[transition-state theory on optB88-vdW//r2SCAN+rVV10] bare Ru(0001), reaction HfCp(NMe2)3 → C11H22HfN3* + H* (by C-H scission; HfCp(NMe2)3 = (cyclopentadienyl)tris(dimethylamido)hafnium) at a full inhibitor layer of butyl(dimethylamino)dimethylsilane (bound by SiMe2(nBu)(NMe2) → SiC8H20N* + ½ H2; 1.9 per nm²), less one molecule per cell,, 1.57 nm² cell, gas at 10 Pa (remark: not checked against measurements; an unconfirmed saddle; assumes that the H is carried off; the inhibitors move aside, over an unknown barrier; with estimated vibrations): base-10 logarithm of the per-site net rate in s⁻¹ at 150 °C, assuming no competing reactions = 4.1, base-10 logarithm of the per-site net rate in s⁻¹ at 250 °C, assuming no competing reactions = 4.1, base-10 logarithm of the per-site net rate in s⁻¹ at 350 °C, assuming no competing reactions = 3.9
[HSE06-D3(BJ)//r2SCAN+rVV10] a-HfO₂ with 6.7 F/nm², reaction Hf(MeCp)2Me(OMe) → Hf(MeCp)2(OMe)* + Me* (Hf(MeCp)2Me(OMe) = methoxo(methyl)bis(methylcyclopentadienyl)hafnium), 1.19 nm² supercell (remark: not checked against measurements; one patch of a glass that a learned potential made; the slab has a lower form): ΔE_rxn (separated reactants → adsorbed products, surface annealed) = -1.78 eV
[r2SCAN+rVV10] bare Cu(111) surface, (2,4-dimethylpentadienyl)(ethylcyclopentadienyl)ruthenium adsorbed on a full inhibitor layer of aniline (bound by aniline → C6H6N* + ½ H2; 5.4 per nm²), less one molecule per cell,, 1.48 nm² supercell (remark: not checked against measurements): adsorption energy for molecular (undissociated) adsorption, negative if favorable = -0.61 eV
[transition-state theory on r2SCAN+rVV10] amorphous SiO₂ with 4.1×10¹⁴ OH/cm², tricarbonyl(trimethylenemethane)ruthenium adsorbed on a full inhibitor layer of benzoic acid (bound by PhCOOH + OH* → C7H5O2* + H2O; 3.4 per nm²), 1.45 nm² supercell (remark: not checked against measurements; one patch of a glass that a learned potential made; the slab has a lower form; with estimated vibrations): activation energy of non-dissociative desorption at 250 °C (Arrhenius) = 0.49 eV, log10 of the pre-exponential factor for molecular desorption in s⁻¹ at 250 °C = 17.6, log10[k_des,mol (s⁻¹)] at 150 °C = 11.7, log10[k_des,mol (s⁻¹)] at 250 °C = 12.8
[transition-state theory on optB88-vdW//r2SCAN+rVV10] clean TiN (100) facet, reaction Mo(CO)6 → Mo(CO)5* + CO* at a full inhibitor layer of CF3COOH (bound by CF3COOH → C2O2F3* + ½ H2; 5.6 per nm²), less one molecule per cell,, surface cell area 1.78 nm², p = 10 Pa (remark: not checked against measurements; from a constrained structure, not a true saddle; the product can fall back, so it assumes a further step that takes 1 s; with estimated vibrations): base-10 logarithm of the per-site net rate in s⁻¹ at 150 °C, assuming no competing reactions = -17.9, base-10 logarithm of the per-site net rate in s⁻¹ at 250 °C, assuming no competing reactions = -17.5, base-10 logarithm of the per-site net rate in s⁻¹ at 350 °C, assuming no competing reactions = -17.2
[transition-state theory on optB88-vdW//r2SCAN+rVV10] bare Mo(110) surface, reaction [C6H5N]H* + Al(iBu)3 → [C6H5N]Al(iBu)2* + isobutane (Al(iBu)3 = triisobutylaluminium) at a full inhibitor layer of aniline (bound by aniline → C6H6N* + ½ H2; 2.6 per nm²), surface cell area 1.54 nm², p = 10 Pa (remark: not checked against measurements; with estimated vibrations): Arrhenius activation energy at 250 °C, relative to the adsorbed state = 1.04 eV, log10[k(250 °C)/s⁻¹] for the adsorbed precursor state reacting = 1.9, common logarithm of the rate coefficient for the reverse process (per second) at 250 °C = -5.1, −kB d ln k_des/d(1/T) of the gaseous product at 250 °C = 0.65 eV, base-10 logarithm of the product desorption rate constant in s⁻¹ at 250 °C = 9.9, log10 of the reaction probability at 250 °C = -5.9
[transition-state theory on HSE06-D3(BJ)//r2SCAN+rVV10] w-CoO(0001) with a bridging OH density of 5.7 × 10¹⁴ cm⁻² (Co native oxide model), reaction RuCpEt(CO)2 → C9H9O2Ru* + H* (by C-H scission; RuCpEt(CO)2 = dicarbonyl(cyclopentadienyl)(ethyl)ruthenium), surface cell area 1.40 nm², p = 10 Pa (remark: r2SCAN+rVV10 missed its lab check on sticking probabilities; a by-product's leaving isn't counted; a lower path may exist; the product can fall back, so it assumes a further step that takes 1 s; with estimated vibrations): base-10 logarithm of the per-site net rate in s⁻¹ at 150 °C, assuming no competing reactions = -8.1, base-10 logarithm of the per-site net rate in s⁻¹ at 250 °C, assuming no competing reactions = -9.4, base-10 logarithm of the per-site net rate in s⁻¹ at 350 °C, assuming no competing reactions = -10.3, base-10 logarithm of the per-site net rate in s⁻¹ at 450 °C, assuming no competing reactions = -10.9
[rev-vdW-DF2//r2SCAN+rVV10] bare W(110), reaction Zr(NMe2)4 → C8H23N4Zr* + H* (by C-H scission; Zr(NMe2)4 = tetrakis(dimethylamido)zirconium) at a full inhibitor layer of aniline (bound by aniline → C6H6N* + ½ H2; 2.7 per nm²), 1.48 nm² cell (remark: not checked against measurements; an unconfirmed saddle): ETS relative to the separated reactants = 0.33 eV, activation barrier from the adsorbed state = 1.18 eV, transition-state destabilization by the inhibitor (positive if raised), inhibited minus uninhibited surface at their respective best sites = 3.54 eV
[HSE06-D3(BJ)//r2SCAN+rVV10] bare a-Al₂O₃, reaction Ru(tmm)(CO)3 → Ru(tmm)(CO)2* + CO (Ru(tmm)(CO)3 = tricarbonyl(trimethylenemethane)ruthenium), 1.11 nm² supercell (remark: not checked against measurements; one patch of a glass that a learned potential made): reaction energy from the separated reactants to the adsorbed products = -0.18 eV, reaction energy from the separated reactants to the separated products = 0.04 eV, energy of desorption of the volatile product = 0.22 eV
[transition-state theory on r2SCAN+rVV10] bare TaN(100), cubic phase, distorted, reaction RuCpEt(CO)2 → RuC9H10O2* (in which its C bonds to the surface's N; RuCpEt(CO)2 = dicarbonyl(cyclopentadienyl)(ethyl)ruthenium), surface cell area 1.54 nm², p = 10 Pa (remark: this method missed its lab check on sticking probabilities; a structure isn't fully relaxed; the ideal slab's distortion is peculiar to this cell; with estimated vibrations): log10 of the frequency factor for reaction of the adsorbed molecule in s⁻¹ at 250 °C = 12.8, log10[k(250 °C)/s⁻¹] for the adsorbed precursor state reacting = 5.2
[HSE06-D3(BJ)//r2SCAN+rVV10 with a CCSD(T) cluster correction] Si(100)-(2×1), with one OH and one H on each dimer, and every OH on the same side of the row, reaction O-H* + MoCl5 → O-MoCl4* + HCl, 1.18 nm² cell (remark: not checked against measurements; other bonds change too): reaction energy from the separated reactants to the adsorbed products = -1.34 eV, reaction energy from the separated reactants to the separated products = -1.03 eV, energy of desorption of the volatile product = 0.32 eV
[transition-state theory on optB88-vdW//r2SCAN+rVV10] bare CoSi2(111), ending in a Si-Co-Si trilayer, reaction Mo(CO)6 → Mo(CO)5* + CO*, 1.10 nm² cell, gas at 10 Pa (remark: r2SCAN+rVV10 missed its lab check on sticking probabilities; a higher saddle may lie on the way; a lower, reacted state exists; includes a rearrangement of the surface; other bonds change too; the adsorbed molecule has a nearly broken bond; the product can fall back, so it assumes a further step that takes 1 s): base-10 logarithm of the per-site net rate in s⁻¹ at 150 °C, assuming no competing reactions = -4.3, base-10 logarithm of the per-site net rate in s⁻¹ at 250 °C, assuming no competing reactions = -6.5, base-10 logarithm of the per-site net rate in s⁻¹ at 350 °C, assuming no competing reactions = -8.0, base-10 logarithm of the per-site net rate in s⁻¹ at 450 °C, assuming no competing reactions = -9.1